{"formula": "BaI2O6", "sg": "#15", "case": "cesium incorporated on the barium sublattice (CsBa), 1 in 4", "xc": "MACE-MPA-0+D3(BJ) (machine-learned potential)", "substitutional energy [eV]": 4.65}
{"formula": "cesium hexachloroniobate(V)", "sg": "#166", "case": "titanium incorporated on the niobium sublattice (TiNb), 1 in 4", "xc": "DFT-LDA", "remark": "doubtful: it includes the strain energy of another functional's geometry", "substitutional energy [eV]": 0.44}